Simulation summary

B2 MgAu | r2SCAN with spin–orbit coupling (remark: not checked against measurements) | ρ₀λ product (constant mean free path approximation): 8.97 ×10⁻¹⁶ Ω m²
non-crystalline In–Ga–Zn oxide with [In]:[Ga]:[Zn] = 1:2:1, O atom (bonded to 1 In, 2 Ga and 1 Zn at 1.95 to 2.16 Å), defect-free quenched configuration #3 | r2SCAN with semicore states (remark: such values missed their lab check; a learned potential made the glass) | electric quadrupole coupling constant C_Q of the O-17 nucleus: 2.41 MHz